Computed values

- AuPF6 (space group Fm-3m): SevenNet-0 (machine-learned potential) volume 18 Å³ per atom
- Pd2Zn3 (space group P-3m1), +3% biaxial strain in the (0001) plane: TM volume 16 Å³ per atom
- C16H12N8O2 (space group P-1): PET-OMat-S+D3(BJ) (machine-learned potential) volume 10 Å³ per atom
- Cu5Ge (space group C2/m), biaxially strained by -2.4% in the (100) plane: MACE-MPA-0 (machine-learned potential) volume 12 Å³ per atom